Simulation summary

Al4Sb3As in #215, interstitial Co, ordered alloy
functional: DFT-HSE06
distance from the Co atom to its nearest neighbour, Al (charge +1): 2.73 Å
distance from the Co atom to its nearest neighbour, Al (charge 0): 2.73 Å